Calculated properties

Within rev-vdW-DF2, the reaction Ir(C2H4)2(acac)* → Ir(CH3C(O)CC(CH3)O)(C2H4)2* + H* on Ir(211) precovered with 7.7 CO per nm² (1.82 nm² cell, acac: acetylacetonate) is found to have a dTS(C-H), breaking bond of 1.51 Å, an absolute value of the transition-state imaginary frequency, frozen slab of 626 cm⁻¹, a q_Bader(ads) at the TS of 0.31 e and an E_ZPE(TS) − E_ZPE(IS) of -0.21 eV.